Simulation summary

When MgZnCd2S3Se [Cm] is calculated with PBEsol, the bulk modulus B is 61 GPa. When ordered In0.5Al1.5NAs [P3m1] is calculated with PET-OMAD-S (machine-learned potential), the bulk modulus B is 96 GPa. We ran SevenNet-0 (machine-learned potential) on EuAgSF [P4/nmm] and found that its bulk modulus B is 64 GPa. We ran PET-OMAD-S (machine-learned potential) on TaIrRhAl [I-4m2] and found that its bulk modulus B is 244 GPa. We ran PBEsol on KBrCl2 [R-3m] and found that its bulk modulus B is 13 GPa. When Cd3Be2S4Se [R3m] is calculated with MACE-MPA-0 (machine-learned potential), the bulk modulus B is 59 GPa. When Sr2NiI6 [C2/m] is calculated with rVV10, the bulk modulus B is 23 GPa. We ran PBEsol on Ni2CuSn [I4/mmm] and found that its bulk modulus B is 174 GPa.